Relaxed structures from a DFT study of interstitial Ru at the 90° Shockley partial in Si (Fd-3m)

They can include metastable forms and reference structures, such as a clean host or a free molecule. Learned potentials proposed many of the starting structures, and made any amorphous part.

The defect in the dipole's cell (RuSi576), relaxed in r2SCAN:
577
Lattice="18.8433 -18.9121 -0.0004 21.0148 18.9121 -0.0003 0 0 15.3992" pbc="T T T"
Si 16.454 -12.986 0.039
Si 23.085 -12.987 0.043
Si 18.671 -12.199 0.035
Si 25.258 -12.151 0.038
Si 11.933 -9.842 0.023
Si 7.475 -6.654 0.047
Si 9.705 -5.785 0.043
Si 30.732 5.794 0.045
Si 32.956 6.673 0.036
Si 26.256 9.058 -0.001
Si 28.496 9.859 0.027
Si 15.165 12.172 0.036
Si 21.752 12.212 0.033
Si 17.339 13 0.032
Si 23.967 13 0.043
Si 21.006 -16.149 0.093
Si 16.552 -15.348 0.072
Si 9.695 -3.369 0.065
Si 31.79 -2.822 0.07
Si 5.064 -2.746 0.102
Si 35.352 2.761 0.066
Si 8.646 2.898 0.127
Si 4.339 3.571 0.097
Si 17.237 15.351 0.076
Si 23.868 15.36 0.083
Si 19.413 16.163 0.086
Si 31.64 -0.48 0.195
Si 37.93 -0.392 0.173
Si 2.477 0.405 0.181
Si 35.662 0.402 0.195
Si 4.735 -0.391 0.253
Si 9.089 0.619 0.53
Ru 30.302 1.081 1.093
Si 11.359 0.629 1.423
Si 15.747 -0.395 1.693
Si 24.696 0.407 1.734
Si 26.447 -3.581 1.848
Si 13.15 -3.472 1.823
Si 19.904 -3.54 1.834
Si 15.451 -2.74 1.821
Si 22.142 -2.734 1.83
Si 28.883 -0.601 1.764
Si 22.426 -0.385 1.766
Si 18.01 0.395 1.76
Si 18.287 2.745 1.819
Si 24.98 2.755 1.833
Si 11.775 2.91 1.784
Si 20.523 3.55 1.833
Si 27.279 3.5 1.833
Si 13.99 3.595 1.804
Si 14.053 5.934 1.845
Si 15.291 -9.841 1.924
Si 21.948 -9.843 1.92
Si 28.519 -9.797 1.87
Si 17.524 -9.056 1.915
Si 24.144 -9.036 1.913
Si 30.731 -6.787 1.865
Si 17.56 -6.692 1.876
Si 24.167 -6.691 1.88
Si 13.086 -5.852 1.876
Si 19.793 -5.9 1.871
Si 26.374 -5.92 1.866
Si 28.675 -2.911 1.859
Si 20.632 5.909 1.87
Si 27.337 5.876 1.89
Si 16.258 6.703 1.867
Si 22.865 6.702 1.881
Si 9.685 6.799 1.862
Si 16.28 9.047 1.906
Si 22.898 9.065 1.917
Si 11.901 9.809 1.867
Si 25.13 9.849 1.928
Si 18.476 9.855 1.914
Si 17.688 -16.141 2.007
Si 19.886 -15.349 2.008
Si 13.081 -13.023 1.964
Si 19.784 -12.993 1.965
Si 15.31 -12.214 1.959
Si 21.983 -12.197 1.961
Si 10.815 -9.023 1.951
Si 10.828 -6.618 1.955
Si 32.898 -5.959 1.953
Si 6.318 -5.884 1.977
Si 32.824 -3.619 2.016
Si 6.244 -3.512 2.014
Si 34.963 -2.755 1.997
Si 8.465 -2.647 2.025
Si 31.92 2.678 2.047
Si 5.437 2.769 2.032
Si 34.156 3.511 1.974
Si 7.566 3.661 2.039
Si 7.507 5.992 1.969
Si 29.599 6.628 1.957
Si 29.612 9.034 1.952
Si 18.438 12.21 1.952
Si 25.106 12.22 1.962
Si 20.636 13.003 1.962
Si 20.529 15.359 2.002
Si 22.726 16.153 2.014
Si 1.401 -0.4 2.096
Si 34.457 -0.427 2.076
Si 39.005 0.411 2.085
Si 5.803 0.422 2.202
Si 8.084 -0.31 2.389
Si 32.143 0.35 2.51
Si 12.377 -0.303 3.418
Si 27.839 0.344 3.616
Si 14.671 0.405 3.593
Si 12.026 -2.645 3.739
Si 19.086 -0.399 3.691
Si 25.614 -0.402 3.712
Si 21.343 0.409 3.7
Si 14.998 2.749 3.721
Si 17.221 3.539 3.747
Si 10.774 3.759 3.734
Si 18.632 -9.848 3.845
Si 25.222 -9.83 3.842
Si 20.847 -9.054 3.839
Si 27.419 -9.058 3.8
Si 14.166 -9.049 3.844
Si 14.197 -6.667 3.806
Si 20.877 -6.697 3.803
Si 27.421 -6.74 3.791
Si 29.645 -6.086 3.797
Si 16.452 -5.902 3.796
Si 23.09 -5.895 3.799
Si 29.652 -3.792 3.792
Si 16.553 -3.538 3.752
Si 23.185 -3.541 3.766
Si 18.816 -2.75 3.755
Si 25.401 -2.754 3.759
Si 28.349 2.673 3.778
Si 21.61 2.761 3.756
Si 23.871 3.552 3.762
Si 17.325 5.895 3.787
Si 23.97 5.915 3.803
Si 10.78 6.064 3.775
Si 12.999 6.74 3.774
Si 19.539 6.699 3.798
Si 26.223 6.685 3.819
Si 13 9.06 3.794
Si 19.571 9.058 3.834
Si 15.194 9.843 3.83
Si 21.785 9.852 3.845
Si 21.003 -16.153 3.939
Si 16.532 -15.36 3.919
Si 16.446 -12.997 3.887
Si 23.08 -12.994 3.892
Si 18.663 -12.209 3.883
Si 25.253 -12.162 3.888
Si 11.926 -9.851 3.875
Si 7.476 -6.654 3.896
Si 9.706 -5.785 3.892
Si 9.696 -3.37 3.913
Si 35.326 2.748 3.915
Si 30.689 3.39 3.933
Si 4.337 3.566 3.945
Si 30.702 5.805 3.904
Si 32.941 6.659 3.889
Si 26.254 9.063 3.851
Si 28.495 9.859 3.877
Si 15.159 12.18 3.871
Si 21.752 12.212 3.881
Si 17.332 13.007 3.878
Si 23.967 13 3.891
Si 17.225 15.361 3.921
Si 23.868 15.359 3.93
Si 19.404 16.163 3.926
Si 31.767 -2.911 3.995
Si 5.065 -2.747 3.95
Si 37.878 -0.399 3.98
Si 2.474 0.402 4.026
Si 35.58 0.383 3.999
Si 8.648 2.898 3.976
Si 4.734 -0.392 4.101
Si 9.094 0.62 4.378
Si 31.252 -0.668 4.455
Si 28.996 -0.64 5.349
Si 11.363 0.629 5.272
Si 15.746 -0.395 5.544
Si 18.009 0.395 5.612
Si 24.592 0.42 5.639
Si 11.776 2.911 5.634
Si 28.52 -9.803 5.722
Si 30.743 -6.807 5.728
Si 17.556 -6.693 5.727
Si 24.154 -6.704 5.727
Si 13.085 -5.852 5.726
Si 19.788 -5.903 5.723
Si 26.359 -5.942 5.711
Si 26.407 -3.608 5.685
Si 13.15 -3.472 5.673
Si 19.892 -3.544 5.689
Si 28.615 -2.925 5.666
Si 15.451 -2.74 5.671
Si 22.125 -2.738 5.688
Si 22.36 -0.385 5.653
Si 18.286 2.744 5.67
Si 24.95 2.761 5.697
Si 27.248 3.505 5.707
Si 13.992 3.595 5.654
Si 20.522 3.55 5.685
Si 14.054 5.934 5.694
Si 20.63 5.909 5.72
Si 27.327 5.88 5.748
Si 16.259 6.705 5.714
Si 22.863 6.702 5.732
Si 9.686 6.794 5.713
Si 16.279 9.05 5.75
Si 11.906 9.793 5.725
Si 17.682 -16.146 5.848
Si 13.085 -13.019 5.818
Si 19.78 -12.998 5.813
Si 15.313 -12.211 5.806
Si 21.978 -12.204 5.81
Si 21.941 -9.85 5.769
Si 15.291 -9.84 5.773
Si 17.523 -9.057 5.765
Si 10.813 -9.023 5.802
Si 24.136 -9.046 5.763
Si 10.827 -6.618 5.805
Si 32.92 -5.997 5.818
Si 6.318 -5.884 5.825
Si 34.166 3.52 5.838
Si 7.507 5.99 5.818
Si 29.587 6.64 5.816
Si 29.606 9.043 5.808
Si 22.898 9.065 5.766
Si 18.476 9.855 5.761
Si 25.129 9.852 5.78
Si 18.436 12.21 5.796
Si 25.106 12.222 5.811
Si 20.634 13.005 5.808
Si 20.526 15.362 5.845
Si 19.882 -15.354 5.853
Si 32.863 -3.67 5.89
Si 6.246 -3.513 5.861
Si 34.983 -2.762 5.866
Si 8.467 -2.647 5.873
Si 1.383 -0.401 5.929
Si 38.973 0.403 5.906
Si 31.945 2.652 5.864
Si 5.439 2.768 5.879
Si 7.567 3.659 5.888
Si 22.724 16.153 5.858
Si 34.591 -0.417 6
Si 5.811 0.422 6.045
Si 8.089 -0.31 6.234
Si 32.312 0.313 6.242
Si 12.377 -0.302 7.27
Si 28.025 0.309 7.331
Si 14.673 0.406 7.447
Si 25.733 -0.398 7.493
Si 27.421 -9.055 7.649
Si 27.423 -6.736 7.637
Si 29.643 -6.061 7.634
Si 16.451 -5.902 7.647
Si 23.095 -5.89 7.648
Si 29.646 -3.756 7.604
Si 16.549 -3.539 7.605
Si 23.194 -3.533 7.615
Si 18.808 -2.751 7.61
Si 25.413 -2.743 7.6
Si 12.027 -2.644 7.59
Si 19.064 -0.399 7.558
Si 21.308 0.414 7.579
Si 28.39 2.656 7.604
Si 14.998 2.75 7.572
Si 21.599 2.764 7.614
Si 17.22 3.539 7.598
Si 23.858 3.558 7.625
Si 10.773 3.756 7.585
Si 17.324 5.897 7.636
Si 10.779 6.06 7.626
Si 13 6.732 7.627
Si 19.539 6.698 7.649
Si 16.454 -12.988 7.735
Si 23.082 -12.993 7.74
Si 18.67 -12.202 7.732
Si 25.255 -12.161 7.737
Si 11.928 -9.846 7.725
Si 18.637 -9.842 7.695
Si 25.224 -9.828 7.691
Si 14.168 -9.047 7.694
Si 20.851 -9.05 7.689
Si 14.197 -6.666 7.656
Si 20.881 -6.692 7.653
Si 7.473 -6.648 7.748
Si 9.705 -5.783 7.742
Si 30.715 5.799 7.744
Si 23.965 5.919 7.659
Si 26.218 6.69 7.675
Si 32.947 6.667 7.738
Si 13.005 9.05 7.65
Si 19.571 9.056 7.681
Si 26.251 9.068 7.705
Si 15.202 9.825 7.686
Si 21.785 9.851 7.695
Si 28.491 9.867 7.731
Si 15.176 12.155 7.732
Si 21.753 12.211 7.727
Si 17.344 12.998 7.731
Si 23.968 13 7.74
Si 21.007 -16.151 7.783
Si 16.553 -15.348 7.768
Si 9.696 -3.368 7.764
Si 31.774 -2.891 7.816
Si 5.067 -2.747 7.796
Si 35.356 2.759 7.771
Si 8.646 2.896 7.826
Si 30.723 3.381 7.751
Si 4.34 3.567 7.792
Si 17.247 15.351 7.776
Si 23.87 15.359 7.776
Si 19.421 16.161 7.782
Si 4.738 -0.392 7.937
Si 37.941 -0.394 7.856
Si 2.482 0.404 7.853
Si 35.681 0.401 7.892
Si 31.329 -0.613 8.229
Si 9.089 0.618 8.229
Si 11.358 0.628 9.124
Si 29.072 -0.62 9.164
Si 15.743 -0.395 9.403
Si 24.679 0.407 9.444
Si 26.434 -3.587 9.525
Si 13.149 -3.471 9.524
Si 19.9 -3.54 9.538
Si 28.65 -2.903 9.504
Si 15.45 -2.74 9.525
Si 22.134 -2.734 9.536
Si 22.416 -0.385 9.482
Si 18.004 0.397 9.478
Si 18.281 2.746 9.524
Si 24.973 2.754 9.536
Si 11.775 2.909 9.485
Si 27.275 3.487 9.537
Si 13.99 3.594 9.507
Si 20.516 3.552 9.542
Si 14.053 5.932 9.549
Si 15.296 -9.834 9.623
Si 21.949 -9.842 9.618
Si 28.52 -9.8 9.572
Si 17.528 -9.052 9.615
Si 24.144 -9.037 9.612
Si 30.741 -6.793 9.567
Si 17.56 -6.689 9.577
Si 24.166 -6.693 9.576
Si 13.085 -5.851 9.577
Si 19.793 -5.899 9.573
Si 26.371 -5.925 9.556
Si 20.629 5.911 9.574
Si 27.339 5.868 9.588
Si 16.26 6.699 9.568
Si 22.861 6.705 9.588
Si 9.685 6.796 9.563
Si 16.284 9.041 9.607
Si 22.896 9.068 9.619
Si 11.905 9.804 9.57
Si 18.48 9.848 9.612
Si 25.127 9.852 9.634
Si 18.448 12.201 9.646
Si 17.708 -16.136 9.695
Si 19.901 -15.344 9.701
Si 13.094 -13.011 9.665
Si 19.79 -12.989 9.662
Si 15.321 -12.205 9.655
Si 21.987 -12.196 9.659
Si 10.814 -9.019 9.651
Si 10.827 -6.615 9.655
Si 32.922 -5.99 9.657
Si 6.316 -5.881 9.678
Si 32.868 -3.66 9.716
Si 6.242 -3.51 9.713
Si 34.995 -2.762 9.708
Si 8.464 -2.646 9.724
Si 39.061 0.419 9.747
Si 31.965 2.659 9.695
Si 5.435 2.769 9.73
Si 34.186 3.529 9.685
Si 7.564 3.659 9.738
Si 7.506 5.991 9.669
Si 29.596 6.638 9.656
Si 29.609 9.042 9.654
Si 25.104 12.223 9.664
Si 20.644 13 9.659
Si 20.544 15.355 9.695
Si 22.738 16.152 9.708
Si 1.437 -0.397 9.775
Si 34.636 -0.412 9.849
Si 5.796 0.421 9.897
Si 8.079 -0.31 10.086
Si 32.353 0.321 10.061
Si 12.371 -0.304 11.121
Si 28.076 0.317 11.16
Si 25.78 -0.393 11.336
Si 14.664 0.405 11.298
Si 29.663 -3.751 11.446
Si 25.431 -2.735 11.442
Si 12.024 -2.645 11.44
Si 19.1 -0.398 11.405
Si 21.365 0.405 11.423
Si 14.996 2.748 11.424
Si 28.414 2.661 11.445
Si 10.771 3.759 11.436
Si 18.644 -9.834 11.545
Si 25.227 -9.823 11.541
Si 14.173 -9.041 11.544
Si 20.858 -9.043 11.539
Si 27.423 -9.047 11.499
Si 14.201 -6.661 11.506
Si 20.89 -6.685 11.502
Si 27.428 -6.727 11.485
Si 29.649 -6.055 11.481
Si 16.456 -5.898 11.497
Si 23.104 -5.882 11.496
Si 16.557 -3.536 11.456
Si 23.209 -3.526 11.461
Si 18.82 -2.748 11.462
Si 21.61 2.759 11.46
Si 17.217 3.54 11.452
Si 23.87 3.546 11.466
Si 17.323 5.896 11.491
Si 23.973 5.91 11.506
Si 10.779 6.064 11.477
Si 12.997 6.743 11.477
Si 19.537 6.7 11.502
Si 26.229 6.674 11.521
Si 13.001 9.065 11.5
Si 19.571 9.058 11.536
Si 15.201 9.832 11.534
Si 21.785 9.853 11.549
Si 21.006 -16.149 11.64
Si 16.578 -15.335 11.613
Si 16.467 -12.977 11.584
Si 23.083 -12.99 11.592
Si 18.68 -12.193 11.581
Si 25.255 -12.157 11.588
Si 11.933 -9.839 11.573
Si 7.473 -6.652 11.597
Si 9.704 -5.784 11.592
Si 9.693 -3.368 11.614
Si 35.39 2.774 11.609
Si 30.746 3.4 11.572
Si 4.339 3.569 11.645
Si 30.725 5.811 11.587
Si 32.956 6.676 11.585
Si 26.256 9.057 11.553
Si 28.494 9.861 11.58
Si 15.176 12.165 11.577
Si 21.753 12.213 11.584
Si 17.352 12.99 11.575
Si 23.968 13.002 11.594
Si 17.262 15.339 11.612
Si 23.869 15.362 11.633
Si 19.434 16.159 11.623
Si 31.797 -2.9 11.652
Si 5.066 -2.745 11.652
Si 38.02 -0.389 11.67
Si 2.477 0.405 11.727
Si 35.804 0.427 11.675
Si 8.644 2.899 11.676
Si 4.734 -0.39 11.803
Si 31.374 -0.622 12.041
Si 9.085 0.62 12.079
Si 29.123 -0.618 12.997
Si 11.355 0.628 12.974
Si 15.746 -0.395 13.245
Si 28.655 -2.888 13.339
Si 22.465 -0.389 13.344
Si 18.009 0.395 13.314
Si 24.755 0.394 13.318
Si 11.773 2.909 13.334
Si 28.522 -9.792 13.422
Si 30.74 -6.771 13.425
Si 17.567 -6.683 13.427
Si 24.171 -6.689 13.426
Si 13.086 -5.851 13.426
Si 19.801 -5.894 13.423
Si 26.376 -5.916 13.406
Si 26.442 -3.577 13.373
Si 13.149 -3.471 13.373
Si 19.914 -3.536 13.39
Si 15.45 -2.74 13.372
Si 22.155 -2.733 13.389
Si 18.287 2.744 13.371
Si 24.98 2.745 13.381
Si 27.274 3.468 13.373
Si 13.988 3.595 13.355
Si 20.523 3.551 13.386
Si 14.052 5.934 13.396
Si 20.632 5.91 13.421
Si 27.349 5.854 13.44
Si 16.257 6.704 13.419
Si 22.865 6.701 13.433
Si 9.686 6.803 13.414
Si 11.903 9.821 13.424
Si 13.111 -12.988 13.512
Si 19.787 -12.99 13.515
Si 15.334 -12.191 13.504
Si 21.985 -12.195 13.511
Si 15.304 -9.824 13.473
Si 21.95 -9.841 13.469
Si 10.815 -9.02 13.5
Si 17.534 -9.045 13.465
Si 24.146 -9.033 13.462
Si 10.827 -6.616 13.505
Si 32.928 -5.983 13.508
Si 6.317 -5.884 13.527
Si 35.015 -2.775 13.537
Si 32.017 2.702 13.484
Si 34.22 3.561 13.518
Si 7.508 5.995 13.519
Si 29.605 6.629 13.51
Si 16.28 9.049 13.458
Si 29.613 9.036 13.503
Si 22.899 9.064 13.468
Si 25.13 9.85 13.479
Si 18.477 9.852 13.465
Si 18.441 12.206 13.502
Si 25.106 12.221 13.513
Si 20.637 13.005 13.513
Si 17.695 -16.139 13.555
Si 19.892 -15.347 13.558
Si 32.877 -3.653 13.566
Si 6.243 -3.511 13.565
Si 8.464 -2.647 13.575
Si 1.405 -0.397 13.649
Si 34.802 -0.414 13.592
Si 39.01 0.411 13.636
Si 5.437 2.771 13.582
Si 7.566 3.663 13.589
Si 20.532 15.361 13.553
Si 22.729 16.155 13.565
Si 32.616 0.394 13.69
Si 5.802 0.424 13.752
Si 8.082 -0.31 13.938
Si 12.374 -0.303 14.968
Si 28.266 0.313 15.043
Si 14.669 0.406 15.143
Si 19.09 -0.398 15.242
Si 25.883 -0.383 15.233
Si 21.348 0.408 15.249
Si 27.429 -9.033 15.349
Si 27.436 -6.707 15.337
Si 29.652 -6.006 15.338
Si 16.455 -5.899 15.346
Si 23.111 -5.878 15.348
Si 29.655 -3.684 15.306
Si 16.555 -3.537 15.303
Si 23.231 -3.519 15.317
Si 18.818 -2.749 15.305
Si 25.466 -2.724 15.307
Si 12.025 -2.645 15.289
Si 14.997 2.749 15.271
Si 28.431 2.704 15.295
Si 21.614 2.76 15.306
Si 17.22 3.54 15.298
Si 23.877 3.547 15.311
Si 10.772 3.758 15.285
Si 17.324 5.896 15.338
Si 10.778 6.063 15.325
Si 12.997 6.74 15.324
Si 19.539 6.7 15.349
Si 13.001 9.06 15.345
Si 18.641 -9.838 15.395
Si 25.232 -9.815 15.392
Si 14.172 -9.043 15.393
Si 20.857 -9.044 15.389
Si 14.2 -6.663 15.356
Si 20.893 -6.684 15.353
Si 30.741 3.389 15.356
Si 23.974 5.911 15.352
Si 26.228 6.677 15.362
Si 19.571 9.058 15.385
Si 15.196 9.837 15.388
Si 21.785 9.852 15.396
